Computed values

According to r²SCAN + T-matrix and Boltzmann transport, an interstitial Cu atom (Cu_i) in corundum-type gallium(III) oxide (defects of charge +1 at 1 × 10²⁰ cm⁻³, no scattering by free electrons or holes) (remark: this method missed its lab check on dopants that give free carriers; the defect's scattering is probably a little low; rough, as an atom is too loosely held to be harmonic) has a mean phonon-defect scattering rate from the force-constant change alone (1.5 THz) of 3.9 ns⁻¹, a mean phonon-defect scattering rate from the force-constant change alone (2 THz) of 69 ns⁻¹, a mean phonon-defect scattering rate from the force-constant change alone (3 THz) of 86 ns⁻¹, a mean phonon-defect scattering rate from the force-constant change alone (4 THz) of 100 ns⁻¹, a mean phonon-defect scattering rate from the force-constant change alone (6 THz) of 110 ns⁻¹ and a mean phonon-defect scattering rate from the force-constant change alone (8 THz) of 160 ns⁻¹. At the PBEsol (partly with r²SCAN force constants) + T-matrix and Boltzmann transport level, C on In's site in zinc-blende InP (space group F-43m) (charge -1, C relaxed off the site, no free-carrier scattering, 1e20 defects/cm³) (remark: the same calculation in r2SCAN missed its lab check on dopants that give free carriers; the defect's scattering is probably a little low; rough, as its electronic state depends on the k-points; the force constants are rough) shows a mean phonon-defect scattering rate from the force-constant change alone (0.5 THz) of 0.15 ns⁻¹, a mean phonon-defect scattering rate from the force-constant change alone (1 THz) of 5.4 ns⁻¹, a mean phonon-defect scattering rate from the force-constant change alone (1.5 THz) of 80 ns⁻¹, a mean phonon-defect scattering rate from the force-constant change alone (2 THz) of 88 ns⁻¹ and a mean phonon-defect scattering rate from the force-constant change alone (3 THz) of 180 ns⁻¹. According to HSE06 (partly with r²SCAN force constants) + T-matrix and Boltzmann transport, an interstitial Ru atom (Ru_i) in wurtzite aluminum nitride (space group P63mc) (defects of charge +2 at 1 × 10²⁰ cm⁻³, no scattering by free electrons or holes) (remark: the same calculation in r2SCAN missed its lab check on dopants that give free carriers; the defect's scattering is probably a little low) has a mean phonon-defect scattering rate from the force-constant change alone (2 THz) of 0.34 ns⁻¹, a mean phonon-defect scattering rate from the force-constant change alone (3 THz) of 1.7 ns⁻¹, a mean phonon-defect scattering rate from the force-constant change alone (4 THz) of 5.6 ns⁻¹, a mean phonon-defect scattering rate from the force-constant change alone (6 THz) of 140 ns⁻¹, a mean phonon-defect scattering rate from the force-constant change alone (8 THz) of 140 ns⁻¹ and a mean phonon-defect scattering rate from the force-constant change alone (12 THz) of 180 ns⁻¹. At the HSE06 (partly with r²SCAN force constants) + T-matrix and Boltzmann transport level, an interstitial N atom (N_i) in 4H-silicon carbide (4H phase, 1 × 10^20 cm^-3 of defects with charge -1, ignoring phonon scattering by free carriers) (remark: the same calculation in r2SCAN missed its lab check on dopants that give free carriers; the defect's scattering is probably a little low; from a small supercell, whose images affect the defect strongly) shows a mean phonon-defect scattering rate from the force-constant change alone (2 THz) of 0.98 ns⁻¹, a mean phonon-defect scattering rate from the force-constant change alone (3 THz) of 8.6 ns⁻¹, a mean phonon-defect scattering rate from the force-constant change alone (4 THz) of 91 ns⁻¹, a mean phonon-defect scattering rate from the force-constant change alone (6 THz) of 64 ns⁻¹, a mean phonon-defect scattering rate from the force-constant change alone (8 THz) of 79 ns⁻¹ and a mean phonon-defect scattering rate from the force-constant change alone (12 THz) of 91 ns⁻¹. According to r²SCAN + T-matrix and Boltzmann transport, an Y-on-In substitution (Y_In) in rhombohedral indium gallium zinc oxide (space group R3m) (ordered cell, neutral defect density 1e20 cm⁻³) (remark: this method missed its lab check; the real, disordered material conducts heat much less well) has a mean phonon-defect scattering rate from the force-constant change alone (2 THz) of 1.8 ns⁻¹. According to HSE06 (partly with r²SCAN force constants) + T-matrix and Boltzmann transport, an interstitial Mg atom (Mg_i) in rutile tin dioxide (defects of charge +2 at 1 × 10²⁰ cm⁻³, no scattering by free electrons or holes) (remark: the same calculation in r2SCAN missed its lab check on dopants that give free carriers; the defect's scattering is probably a little low) has a mean phonon-defect scattering rate from the force-constant change alone (1.5 THz) of 2.2 ns⁻¹, a mean phonon-defect scattering rate from the force-constant change alone (2 THz) of 8.9 ns⁻¹, a mean phonon-defect scattering rate from the force-constant change alone (3 THz) of 70 ns⁻¹, a mean phonon-defect scattering rate from the force-constant change alone (4 THz) of 87 ns⁻¹, a mean phonon-defect scattering rate from the force-constant change alone (6 THz) of 110 ns⁻¹ and a mean phonon-defect scattering rate from the force-constant change alone (8 THz) of 120 ns⁻¹. According to HSE06 (partly with r²SCAN force constants) + T-matrix and Boltzmann transport, an interstitial Si atom (Si_i) in bixbyite indium(III) oxide (defects of charge +4 at 1 × 10²⁰ cm⁻³, no scattering by free electrons or holes) (remark: the same calculation in r2SCAN missed its lab check on dopants that give free carriers; the defect's scattering is probably a little low) has a mean phonon-defect scattering rate from the force-constant change alone (0.5 THz) of 0.37 ns⁻¹, a mean phonon-defect scattering rate from the force-constant change alone (1 THz) of 7.7 ns⁻¹, a mean phonon-defect scattering rate from the force-constant change alone (1.5 THz) of 57 ns⁻¹, a mean phonon-defect scattering rate from the force-constant change alone (2 THz) of 120 ns⁻¹, a mean phonon-defect scattering rate from the force-constant change alone (3 THz) of 190 ns⁻¹ and a mean phonon-defect scattering rate from the force-constant change alone (4 THz) of 160 ns⁻¹. At the r²SCAN + T-matrix and Boltzmann transport level, a Pt-on-Zn substitution (Pt_Zn) in wurtzite zinc oxide (1×10²⁰ defects per cm³ in the -1 charge state, 1 unpaired spin each, Pt displaced from the lattice site, without phonon-carrier scattering) (remark: this method missed its lab check on dopants that give free carriers; the defect's scattering is probably a little low; leaves out scattering by the defect's spin or reorientation) shows a mean phonon-defect scattering rate from the force-constant change alone (1.5 THz) of 71 ns⁻¹, a mean phonon-defect scattering rate from the force-constant change alone (2 THz) of 33 ns⁻¹, a mean phonon-defect scattering rate from the force-constant change alone (3 THz) of 74 ns⁻¹ and a mean phonon-defect scattering rate from the force-constant change alone (4 THz) of 71 ns⁻¹. At the PBEsol (partly with r²SCAN force constants) + T-matrix and Boltzmann transport level, a H-on-Sb substitution (H_Sb) in zinc-blende gallium antimonide (space group F-43m) (zero net charge, vacancy-interstitial-type complex with hydrogen off-center, concentration 1x10^20 cm^-3) (remark: the same calculation in r2SCAN missed its lab check; from a small supercell, whose images affect the defect strongly; the host's gap nearly or wholly closes in this functional; rough, as an atom is too loosely held to be harmonic) shows a mean phonon-defect scattering rate from the force-constant change alone (0.5 THz) of 9.2 ns⁻¹, a mean phonon-defect scattering rate from the force-constant change alone (1 THz) of 34 ns⁻¹, a mean phonon-defect scattering rate from the force-constant change alone (1.5 THz) of 84 ns⁻¹, a mean phonon-defect scattering rate from the force-constant change alone (2 THz) of 100 ns⁻¹ and a mean phonon-defect scattering rate from the force-constant change alone (3 THz) of 140 ns⁻¹. According to HSE06 (partly with r²SCAN force constants) + T-matrix and Boltzmann transport, a Mo-on-B substitution (Mo_B) in cubic boron phosphide (charge-neutral paramagnetic centers with 1 unpaired electron, N_def = 1×10^20 cm^-3) (remark: the same calculation in r2SCAN missed its lab check; leaves out scattering by the defect's spin or reorientation; rough, as its electronic state depends on the k-points; the force constants are rough) has a mean phonon-defect scattering rate from the force-constant change alone (1.5 THz) of 0.14 ns⁻¹, a mean phonon-defect scattering rate from the force-constant change alone (2 THz) of 0.46 ns⁻¹, a mean phonon-defect scattering rate from the force-constant change alone (3 THz) of 2.5 ns⁻¹, a mean phonon-defect scattering rate from the force-constant change alone (4 THz) of 9.3 ns⁻¹, a mean phonon-defect scattering rate from the force-constant change alone (6 THz) of 220 ns⁻¹ and a mean phonon-defect scattering rate from the force-constant change alone (8 THz) of 170 ns⁻¹. At the PBEsol (partly with r²SCAN force constants) + T-matrix and Boltzmann transport level, interstitial Mg in C (space group Fd-3m) (charge -2, no free-carrier scattering, 1e20 defects/cm³) (remark: the same calculation in r2SCAN missed its lab check on dopants that give free carriers; from a small supercell, whose images affect the defect strongly) shows a mean phonon-defect scattering rate from the force-constant change alone (4 THz) of 1.7 ns⁻¹, a mean phonon-defect scattering rate from the force-constant change alone (6 THz) of 10 ns⁻¹, a mean phonon-defect scattering rate from the force-constant change alone (8 THz) of 45 ns⁻¹, a mean phonon-defect scattering rate from the force-constant change alone (12 THz) of 270 ns⁻¹, a mean phonon-defect scattering rate from the force-constant change alone (16 THz) of 270 ns⁻¹ and a mean phonon-defect scattering rate from the force-constant change alone (24 THz) of 200 ns⁻¹. At the HSE06 (partly with r²SCAN force constants) + T-matrix and Boltzmann transport level, Co on Hf's site in monoclinic HfO2 (space group P21/c) (charge -2, 3 unpaired electrons, no free-carrier scattering, 1e20 defects/cm³) (remark: the same calculation in r2SCAN missed its lab check on dopants that give free carriers; the defect's scattering is probably a little low; leaves out scattering by the defect's spin or reorientation; the host's anharmonic force constants fit less well than usual) shows a mean phonon-defect scattering rate from the force-constant change alone (1.5 THz) of 5.6 ns⁻¹, a mean phonon-defect scattering rate from the force-constant change alone (2 THz) of 60 ns⁻¹, a mean phonon-defect scattering rate from the force-constant change alone (3 THz) of 82 ns⁻¹, a mean phonon-defect scattering rate from the force-constant change alone (4 THz) of 63 ns⁻¹, a mean phonon-defect scattering rate from the force-constant change alone (6 THz) of 79 ns⁻¹ and a mean phonon-defect scattering rate from the force-constant change alone (8 THz) of 79 ns⁻¹. At the PBEsol (partly with r²SCAN force constants) + T-matrix and Boltzmann transport level, a Fe-on-Zr substitution (Fe_Zr) in monoclinic zirconium dioxide (q = -1, S = 5/2, without phonon–carrier scattering, n_def = 1×10²⁰ cm⁻³) (remark: the same calculation in r2SCAN missed its lab check on dopants that give free carriers; the defect's scattering is probably a little low; leaves out scattering by the defect's spin or reorientation; the host's anharmonic force constants fit less well than usual) shows a mean phonon-defect scattering rate from the force-constant change alone (1.5 THz) of 3.8 ns⁻¹, a mean phonon-defect scattering rate from the force-constant change alone (2 THz) of 20 ns⁻¹, a mean phonon-defect scattering rate from the force-constant change alone (3 THz) of 98 ns⁻¹, a mean phonon-defect scattering rate from the force-constant change alone (4 THz) of 91 ns⁻¹, a mean phonon-defect scattering rate from the force-constant change alone (6 THz) of 80 ns⁻¹ and a mean phonon-defect scattering rate from the force-constant change alone (8 THz) of 100 ns⁻¹. At the HSE06 (partly with r²SCAN force constants) + T-matrix and Boltzmann transport level, an interstitial H atom (H_i) in B3 aluminum phosphide (defects of charge -1 at 1 × 10²⁰ cm⁻³, no scattering by free electrons or holes) (remark: the same calculation in r2SCAN missed its lab check on dopants that give free carriers; the defect's scattering is probably a little low; rough, as an atom is too loosely held to be harmonic) shows a mean phonon-defect scattering rate from the force-constant change alone (1 THz) of 0.74 ns⁻¹, a mean phonon-defect scattering rate from the force-constant change alone (1.5 THz) of 160 ns⁻¹, a mean phonon-defect scattering rate from the force-constant change alone (2 THz) of 250 ns⁻¹, a mean phonon-defect scattering rate from the force-constant change alone (3 THz) of 45 ns⁻¹, a mean phonon-defect scattering rate from the force-constant change alone (4 THz) of 84 ns⁻¹ and a mean phonon-defect scattering rate from the force-constant change alone (6 THz) of 42 ns⁻¹.